Bi3Sr6I2Br (C2/m)
functional: HISS
mean atomic volume: 40.3 Å³/atom

YSc2InN4 (P4/mmm), +1% biaxial strain in the (001) plane
functional: SOGGA
remark: without LO-TO splitting
highest-frequency Γ mode without LO–TO splitting: 530 cm⁻¹

CuAgSiSe3 (P21)
functional: DFT (LDA)
remark: doubtful: it includes the strain energy of another functional's geometry
enthalpy of mixing ΔH_mix from the Cmc21 end members Cu2SiSe3 and Ag2SiSe3: 1.264 meV/atom

Mg2BaP2O8 (R-3)
functional: SevenNet-0 (machine-learned potential)
C44: 36.08 GPa
Poisson's ratio ν_H in the Hill approximation: 0.218
longitudinal sound speed in the polycrystalline material: 5.597 km s⁻¹
polycrystalline transverse sound velocity: 3.360 km s⁻¹
Debye temperature from elastic wave velocities: 474.9 K

Y2LuAlO6 (R-3), -1% biaxial strain in the (10-10) plane
functional: DFT-r2SCAN
softest optical mode frequency at q = 0 (negative if unstable): 138.2 cm⁻¹
average high-frequency dielectric constant: 4.011
orientationally averaged refractive index in the long-wavelength limit: 2.003

GaNiSrGe2 (I4mm), cell parameters taken from SrNiSnGe2
functional: AM05
electronic DOS in a window of about ±0.2 eV centered on the Fermi energy: 0.352 states/eV per atom

Zn2HgCdSe3Te (P1)
functional: DFT-HSE06
theoretical band gap: 1.26 eV

In5AlN6 (R3)
functional: PET-OMAD-S (machine-learned potential)
bulk modulus B_0: 140 GPa